DFT results

When a native nitrogen interstitial in Zr₃Ta₃N [Fd-3m, no. 227] is calculated with DFT-r2SCAN, the N binding energy (one added atom) is 3.07 eV, the volume occupied by a single inserted N atom is 3.0 Å^3 and the Δμ_tot of the cell upon incorporation of a single N atom is 0.00 Bohr magnetons.